V2ZrHfSi4 [Pmm2], on the lattice of HfZrTi2Si4
functional: PBE
electronic density of states near the Fermi level (within about 0.2 eV): 0.536 states/eV per atom

GeBiSb3S7 [P3m1]
functional: PBE0@PBE
computed minimum direct band gap: 1.402 eV